Simulation summary

Q: What does DFT (r2SCAN) give for Mn1 Pd14 W1 [P4/mmm]?
A: The absolute value of the spin moment μS at the Mn site (SOC included) is 4.16 μ_B and the net spin magnetisation including spin-orbit coupling is 4.66 μB per formula unit.

Task: estimate the DFT (r2SCAN) result for Ag1 Au1 Sn4 [P2/m].
Answer: R(450 nm) 72 %, R(550 nm) 79 %, R(633 nm) 82 % and R(650 nm) 82 %

Task: estimate the r²SCAN+rVV10 result for As1 Au1 Bi2 [R3m].
Answer: electron occupation of the 5d subshell per gold atom 9.7, occupied Au 5d band center relative to the Fermi level -4.53 eV, electron occupation of the 6s subshell per bismuth atom 1.9, occupied Bi 6s band center relative to the Fermi level -10.88 eV, electron occupation of the 6p subshell per bismuth atom 3.0 and occupied Bi 6p band center relative to the Fermi level -3.32 eV

Q: What does DFT (r2SCAN) give for B2 Ba2 Mg1 S6 [C2/m]?
A: The electron occupation of the 5p subshell per barium atom is 6.0, the DOS-weighted average of E − E_VBM over occupied Ba 5p states is -12.13 eV, the electron occupation of the 2p subshell per boron atom is 2.3, the electron occupation of the 3p subshell per sulfur atom is 4.9 and the DOS-weighted average of E − E_VBM over occupied S 3p states is -2.29 eV.

Q: What does DFT (r2SCAN) give for Pb4CmF11 [R3m]?
A: The mean atoms-in-molecules (AIM) basin volume for Pb is 20.6 Å^3, the ⟨V_Bader⟩(Cm) is 16.2 Å^3 and the mean atoms-in-molecules (AIM) basin volume for F is 13.9 Å^3.

Task: estimate the DFT (r2SCAN) result for Cu2 In1 Tb2 [P4/mbm].
Answer: L* 74, a* 5, CIELAB b* 0.00 and CIELAB chroma 5

Q: What does hybrid DFT (HSE06) give for Ge1 Mg2 Pt1 [P21/m]?
A: The theoretical Eg is 0.00 eV.

Task: estimate the r²SCAN+rVV10 result for C26H24Br2CoN4O8 [P-1].
Answer: electron band mass 8.10 m_0

Task: estimate the DFT (r2SCAN) result for ordered Ti2Ga0.5Al2.5 [P4/m].
Answer: resistivity–mean free path product along the worst axis 17.9 ×10⁻¹⁶ Ω m²

Task: estimate the DFT (r2SCAN) result for Gd1 O3 Y1 [Pnma].
Answer: net magnetization 0.00 μB per atom

Q: What does r²SCAN+rVV10 give for ordered Ba0.75Ca0.25Te [P2/c]?
A: The electron occupation of the 5p subshell per barium atom is 6.0, the DOS-weighted average of E − E_VBM over occupied Ba 5p states is -12.59 eV, the electron occupation of the 5s subshell per tellurium atom is 1.9, the DOS-weighted average of E − E_VBM over occupied Te 5s states is -9.45 eV, the electron occupation of the 5p subshell per tellurium atom is 5.4 and the DOS-weighted average of E − E_VBM over occupied Te 5p states is -1.11 eV.

Task: estimate the DFT (r2SCAN) result for thoreaulite (SnTa2O6).
Answer: E(VB) − E(VB−1) 0.98 eV

Task: estimate the r²SCAN+rVV10 result for Cu2HgSnSe4 [Pmn21].
Answer: second-order elastic constant C11 92.0 GPa, second-order elastic constant C12 52.4 GPa, second-order elastic constant C13 41.4 GPa, second-order elastic constant C22 90.9 GPa, second-order elastic constant C23 39.8 GPa and second-order elastic constant C33 114 GPa

Task: estimate the DFT (r2SCAN) result for Ge2 Y3 Zn3 [Cmcm].
Answer: L* 75, a* -2, CIELAB b* 8 and CIELAB chroma 8

Task: estimate the hybrid DFT (HSE06) result for Fe2 Hf1 O9 Sr3 [P-3m1].
Answer: size of the largest magnetic moment inside any iron atomic sphere 3.52 μ_B

Q: What does DFT (r2SCAN) give for Mn2 Pd3 Pt1 [Cmmm]?
A: The absolute value of the spin moment μS at the Mn site (SOC included) is 4.13 μ_B.

Task: estimate the DFT (r2SCAN) result for ZnSnF4 [C2/c].
Answer: convex hull distance ΔE_hull 64 meV atom⁻¹, E_coh 3.81 eV atom⁻¹, volumetric mass density 5.12 g/cm³ and spin-orbit-corrected formation energy per atom -2.428 eV atom⁻¹

Task: estimate the DFT (r2SCAN) result for Bi2 C1 Ti4 [Pbam].
Answer: free-carrier plasma frequency 2.61 eV, square root of the mean-square Fermi velocity 2.66 ×10⁵ m/s, ρ·λ 21.0 ×10⁻¹⁶ Ω m², lowest Drude plasma frequency 1.97 eV, maximum Drude plasma frequency 3.02 eV and resistivity–mean free path product along the best axis 16.8 ×10⁻¹⁶ Ω m²

Q: What does r²SCAN+U+rVV10 give for Br6 Ce1 Fe1 [P-31m]?
A: The Bader partial charge averaged over Ce sites is 2.01 e, the Bader partial charge averaged over Fe sites is 1.22 e and the Bader partial charge averaged over Br sites is -0.54 e.

Task: estimate the r²SCAN+rVV10 result for ordered Rb0.8Li0.2I [R-3m].
Answer: in-plane (ab) electron effective mass 0.35 m_0 and c-axis electron effective mass 0.32 m_0

Q: What does DFT (r2SCAN) give for Au1 In3 Zr4 [P4/mmm]?
A: The theoretical E_gap with SO coupling is 0.00 eV.

Q: What does hybrid DFT (HSE06) give for B6 Gd1 H24 K3 [P21/c]?
A: The theoretical lowest direct bandgap is 6.27 eV.

Q: What does DFT (r2SCAN) give for Ge1 Rh2 Sb1 [Pmc21]?
A: The absorptive part of the interband relative permittivity at 3 eV is 15 and the absorptive part of the interband relative permittivity at 5 eV is 12.

Task: estimate the DFT (r2SCAN) result for Ca1 Ge2 Ir1 Pt1 [I-4m2].
Answer: Ca 3d partial density of states at the Fermi level per eV per Ca atom 0.26, Ir 5d partial density of states at the Fermi level per eV per Ir atom 0.50, Pt 5d partial density of states at the Fermi level per eV per Pt atom 0.27, Ge 4s partial density of states at the Fermi level per eV per Ge atom 0.024 and Ge 4p partial density of states at the Fermi level per eV per Ge atom 0.23

Q: What does DFT (r2SCAN) give for Ca1 Ge2 Mg1 Pd2 [P-3m1] (remark: metallic, and in good metals electrons carry most of the heat)?
A: The Wiedemann–Franz estimate of κe at T = 300 K is 29 W/m·K, the ratio of bulk to shear moduli (K/G) is 2.22, the compressional wave velocity is 4.54 km/s, the transverse sound velocity is 2.41 km/s, the average elastic wave velocity vm is 2.69 km/s, the ΘD is 301 K and the amorphous limit of the lattice thermal conductivity is 0.73 W/m·K.

Task: estimate the DFT (r2SCAN) result for Ag1 Ba1 [Pnma].
Answer: smallest silver–silver separation d_min 2.96 angstrom and shortest Ba–Ag distance 3.46 angstrom

Q: What does r²SCAN+rVV10 give for TlSbSeS [P-1]?
A: The Bader partial charge averaged over Tl sites is 0.58 e, the Bader partial charge averaged over Sb sites is 1.07 e, the Bader partial charge averaged over Se sites is -0.77 e and the Bader partial charge averaged over S sites is -0.88 e.

Q: What does DFT (r2SCAN) give for La2 Mg1 Zr1 [P4/mmm]?
A: The smallest lanthanum–lanthanum separation d_min is 3.45 angstrom, the smallest magnesium–magnesium separation d_min is 3.45 angstrom and the smallest zirconium–zirconium separation d_min is 3.45 angstrom.

Task: estimate the DFT (r2SCAN) result for Cu2 Ge1 La2 [C2/m].
Answer: smallest copper–copper separation d_min 2.49 angstrom, shortest Cu–Ge distance 2.49 angstrom, shortest La–Cu distance 3.08 angstrom and shortest La–Ge distance 3.13 angstrom

Task: estimate the r²SCAN+U+rVV10 result for Br8 K1 Rb1 V2 [R-3].
Answer: magnetization 0.11 T

Q: What does DFT (r2SCAN) give for Ge1 La2 O2 S3 [Pnma]?
A: The E(VB) − E(VB−1) is 0.00 eV.

Q: What does DFT (r2SCAN) give for Al3 Mg2 S8 Ti1 [R-3m]?
A: The density of states effective mass for electrons is 2.6 m_0, the Nc at 300 K is 1e+20 cm⁻³, the E(next same-spin CB) − E(lowest CB) is 0.05 eV, the hole effective mass mh* is 19 m_0, the m*_DOS,h is 11 m_0 and the valence band effective density of states Nv at 300 K is 8.6e+20 cm⁻³.